Calculated properties

When Ca3Pd2Ag [No. 123] is calculated with PET-OMat-S (machine-learned potential), the volume is 23.4 Å³/atom.

We ran EAM (force field) on Ti2Ta2Pt4Al3Cu5 [Fmm2] (remark: doubtful: it relaxed to a cell whose proportions differ from the given one's by over 8%) and found that its volume is 14.5 Å³/atom.